Simulation summary

We ran r2SCAN on Sr-åkermanite (Sr$_{2}$MgSi$_{2}$O$_{7}$) and found that its rms vibrational amplitude of strontium along a single axis at T = 0 K is 0.041 Å, its rms vibrational amplitude of magnesium along a single axis at T = 0 K is 0.050 Å, its rms vibrational amplitude of silicon along a single axis at T = 0 K is 0.042 Å and its rms vibrational amplitude of oxygen along a single axis at T = 0 K is 0.059 Å.

When InGaVF$_{6}$ [P312] is calculated with r²SCAN+U, the rms vibrational amplitude of indium along a single axis at T = 0 K is 0.056 Å, the rms vibrational amplitude of gallium along a single axis at T = 0 K is 0.044 Å, the rms vibrational amplitude of vanadium along a single axis at T = 0 K is 0.047 Å and the rms vibrational amplitude of fluorine along a single axis at T = 0 K is 0.068 Å.

We ran r2SCAN on ZnInGaO$_{4}$ [R3m] and found that its rms vibrational amplitude of zinc along a single axis at T = 0 K is 0.041 Å, its rms vibrational amplitude of indium along a single axis at T = 0 K is 0.033 Å, its rms vibrational amplitude of gallium along a single axis at T = 0 K is 0.035 Å and its rms vibrational amplitude of oxygen along a single axis at T = 0 K is 0.053 Å.

We ran r²SCAN+rVV10 on K$_{2}$Na(CO$_{3}$)(HCO$_{3}$)·2H$_{2}$O [Pnma] and found that its rms vibrational amplitude of potassium along a single axis at T = 0 K is 0.063 Å, its rms vibrational amplitude of sodium along a single axis at T = 0 K is 0.071 Å, its rms vibrational amplitude of hydrogen along a single axis at T = 0 K is 0.134 Å, its rms vibrational amplitude of carbon along a single axis at T = 0 K is 0.059 Å and its rms vibrational amplitude of oxygen along a single axis at T = 0 K is 0.075 Å.

When Sr$_{2}$Cu$_{2}$ZrS$_{5}$ [C2/m] is calculated with r2SCAN, the rms vibrational amplitude of strontium along a single axis at T = 0 K is 0.047 Å, the rms vibrational amplitude of copper along a single axis at T = 0 K is 0.051 Å, the rms vibrational amplitude of zirconium along a single axis at T = 0 K is 0.041 Å and the rms vibrational amplitude of sulfur along a single axis at T = 0 K is 0.051 Å.

We ran r2SCAN on Ba$_{3}$ZrSn$_{2}$O$_{9}$ [P$\bar{3}$m1] and found that its rms vibrational amplitude of barium along a single axis at T = 0 K is 0.035 Å, its rms vibrational amplitude of zirconium along a single axis at T = 0 K is 0.031 Å, its rms vibrational amplitude of tin along a single axis at T = 0 K is 0.028 Å and its rms vibrational amplitude of oxygen along a single axis at T = 0 K is 0.060 Å.

When K$_{2}$Al$_{2}$Sb$_{2}$O$_{7}$ [P$\bar{3}$m1] is calculated with r2SCAN, the rms vibrational amplitude of potassium along a single axis at T = 0 K is 0.063 Å, the rms vibrational amplitude of aluminum along a single axis at T = 0 K is 0.047 Å, the rms vibrational amplitude of antimony along a single axis at T = 0 K is 0.038 Å and the rms vibrational amplitude of oxygen along a single axis at T = 0 K is 0.066 Å.

When BaV$_{6}$O$_{11}$ [Cmcm] is calculated with r²SCAN+U, the rms vibrational amplitude of barium along a single axis at T = 0 K is 0.034 Å, the rms vibrational amplitude of vanadium along a single axis at T = 0 K is 0.039 Å and the rms vibrational amplitude of oxygen along a single axis at T = 0 K is 0.054 Å.

When VCoSi [F$\bar{4}$3m] is calculated with r2SCAN, the rms vibrational amplitude of vanadium along a single axis at T = 0 K is 0.037 Å, the rms vibrational amplitude of cobalt along a single axis at T = 0 K is 0.035 Å and the rms vibrational amplitude of silicon along a single axis at T = 0 K is 0.044 Å.

When NbSe3 [P21/m] is calculated with r²SCAN+rVV10, the rms vibrational amplitude of niobium along a single axis at T = 0 K is 0.035 Å and the rms vibrational amplitude of selenium along a single axis at T = 0 K is 0.040 Å.

We ran r2SCAN on LaNi2B2C [I4/mmm] and found that its rms vibrational amplitude of lanthanum along a single axis at T = 0 K is 0.033 Å, its rms vibrational amplitude of nickel along a single axis at T = 0 K is 0.041 Å, its rms vibrational amplitude of boron along a single axis at T = 0 K is 0.060 Å and its rms vibrational amplitude of carbon along a single axis at T = 0 K is 0.057 Å.

When NiMn$_{2}$O$_{4}$ [Imma] is calculated with r²SCAN+U, the rms vibrational amplitude of nickel along a single axis at T = 0 K is 0.039 Å, the rms vibrational amplitude of manganese along a single axis at T = 0 K is 0.038 Å and the rms vibrational amplitude of oxygen along a single axis at T = 0 K is 0.053 Å.

When Cr$_{4}$AlB$_{6}$ MAB phase is calculated with r2SCAN, the rms vibrational amplitude of chromium along a single axis at T = 0 K is 0.035 Å, the rms vibrational amplitude of aluminum along a single axis at T = 0 K is 0.047 Å and the rms vibrational amplitude of boron along a single axis at T = 0 K is 0.051 Å.

When garnet-type Sr$_{3}$Y$_{2}$Ge$_{3}$O$_{12}$ is calculated with r2SCAN, the rms vibrational amplitude of strontium along a single axis at T = 0 K is 0.039 Å, the rms vibrational amplitude of yttrium along a single axis at T = 0 K is 0.035 Å, the rms vibrational amplitude of germanium along a single axis at T = 0 K is 0.035 Å and the rms vibrational amplitude of oxygen along a single axis at T = 0 K is 0.056 Å.

We ran r2SCAN on Co2GeS4 [Fd-3m] and found that its rms vibrational amplitude of cobalt along a single axis at T = 0 K is 0.041 Å, its rms vibrational amplitude of germanium along a single axis at T = 0 K is 0.041 Å and its rms vibrational amplitude of sulfur along a single axis at T = 0 K is 0.050 Å.

We ran r²SCAN+rVV10 on alpha-Bi and found that its rms vibrational amplitude of bismuth along a single axis at T = 0 K is 0.038 Å.